C10H12Cl4CoN2 [P-1] | r²SCAN+rVV10 shifted to the HSE06 gap | E_onset (direct absorption, α = 1/μm) 3.77 eV | calculated onset energy in excess of the band gap E_g 0.12 eV | E_onset (direct absorption, α = 10/μm) 5.70 eV | direct contribution to the absorption coefficient at 589 nm 0.00 per μm | maximum theoretical PV efficiency for a 0.5-micrometer-thick absorber (direct absorption only) 0.3 %
Na2V3O5(PO4)2 [No. 56] | HSE06 hybrid DFT | largest unsigned sphere-projected magnetic moment among vanadium sites 0.67 μB
Rb2ReH9 [No. 189] | r2SCAN meta-GGA | shear modulus 7.4 GPa | tensile modulus 19.5 GPa | Poisson's ratio 0.31 | ρ 3.72 g/cm³ | modulus of hydrostatic compression 17.3 GPa | Ranganathan–Ostoja-Starzewski anisotropy index 0.03
YMg2Pd9 [No. 123] | r2SCAN meta-GGA | Y 4d PDOS at E_F (states/eV/Y atom) 0.58 | Pd 4d PDOS at E_F (states/eV/Pd atom) 0.90